Calculated properties

vdW-DF-C09 gives Sr2SnZrO6 (Amm2) (at 8 GPa) (remark: doubtful) a directionally averaged hole effective mass (harmonic mean) of 1.270 m₀.